DFT results

Q: What does r2SCAN give for calcium tetraborate(110) (No. 31)?
A: The surface energy per unit area is 1.0 J m-2.

Q: What does r2SCAN give for LaPd3Pt2(130) (No. 65)?
A: The surface energy per unit area is 1.5 J m-2.

Task: estimate the r2SCAN result for ScHfTaO6(11-21) (No. 150).
Answer: surface energy per unit area 1.4 J m-2

Task: estimate the r²SCAN+rVV10 result for Na2PdBr6(111) (No. 14).
Answer: surface energy per unit area 0.3 J m-2

Q: What does r2SCAN give for the (116) surface of Pd4Cu3Si (I4/mmm)?
A: The surface energy per unit area is 1.6 J m-2.

Q: What does r2SCAN give for the (01-18) surface of CdAlBiTe (R3m)?
A: The surface energy per unit area is 0.4 J m-2.

Task: estimate the r2SCAN result for SrAu5(11-20) (No. 191).
Answer: surface energy per unit area 0.8 J m-2

Q: What does r²SCAN+rVV10 give for InSiTe3(0001) (No. 162)?
A: The surface energy per unit area is 0.1 J m-2.

Task: estimate the r2SCAN result for Mg16S15Cl(100) (No. 217).
Answer: surface energy per unit area 0.8 J m-2

Q: What does r²SCAN+rVV10 give for K2SeO3(0001) (No. 147)?
A: The surface energy per unit area is 0.3 J m-2.

Q: What does r²SCAN+rVV10 give for CsLaMgTe3(041) (No. 63)?
A: The surface energy per unit area is 0.4 J m-2.

Q: What does r2SCAN give for Co3Ni13(101) (No. 38)?
A: The surface energy per unit area is 2.2 J m-2.

Task: estimate the r2SCAN result for CoNiAs2(10-10) (No. 164).
Answer: surface energy per unit area 0.9 J m-2

Task: estimate the r2SCAN result for the (20-3) surface of Ti4Zn2O (C2/m).
Answer: surface energy per unit area 1.8 J m-2

Q: What does r2SCAN give for the (110) surface of Hf3GeO8 (I-42m)?
A: The surface energy per unit area is 1.6 J m-2.

Q: What does r2SCAN give for Ca7Sc16RhSe32(201) (No. 2)?
A: The surface energy per unit area is 0.4 J m-2.

Task: estimate the r2SCAN result for YRhO3(010) (No. 62) (remark: may be polar).
Answer: surface energy per unit area 2.1 J m-2

Q: What does r2SCAN give for Sr3Sn2O7(100) (No. 63)?
A: The surface energy per unit area is 0.8 J m-2.

Q: What does r2SCAN give for Ca2PtSi(10-1) (No. 11)?
A: The surface energy per unit area is 0.6 J m-2.

Task: estimate the r2SCAN result for the (111) surface of FeSi26C27 (F-43m).
Answer: surface energy per unit area 3.2 J m-2

Task: estimate the r2SCAN result for Hf2SiAs3(001) (No. 115).
Answer: surface energy per unit area 0.9 J m-2

Q: What does r2SCAN give for YGe64(100) (No. 215)?
A: The surface energy per unit area is 1.0 J m-2.

Q: What does PBEsol give for Nb2OsB2(101) (No. 128)?
A: The surface energy per unit area is 2.9 J m-2.

Q: What does r2SCAN give for Y3NiPt(001) (No. 11) (NSP calculation)?
A: The surface energy per unit area is 1.1 J m-2.

Q: What does r2SCAN give for Sc3Se(111) (No. 62)?
A: The surface energy per unit area is 1.2 J m-2.

Q: What does r2SCAN give for chalcopyrite cadmium tin arsenide(100)?
A: The surface energy per unit area is 0.6 J m-2.

Task: estimate the r2SCAN result for the (11-1) surface of CuAlSeS (Cc).
Answer: surface energy per unit area 0.5 J m-2

Task: estimate the r2SCAN result for Ga16MoSi15O48(021) (No. 149).
Answer: surface energy per unit area 1.1 J m-2

Task: estimate the r2SCAN result for the (010) surface of Ti3Ta2MoB4 (Amm2).
Answer: surface energy per unit area 3.2 J m-2

Q: What does r2SCAN give for Hg3ZnSe4(001) (No. 121)?
A: The surface energy per unit area is 0.2 J m-2.

Q: What does r2SCAN give for the (11-1) surface of Sr16Ni15IrO48 (Cm)?
A: The surface energy per unit area is 1.1 J m-2.

Task: estimate the r2SCAN result for the (110) surface of Y2Mn2O7 (Fd-3m) (remark: may be polar).
Answer: surface energy per unit area 1.6 J m-2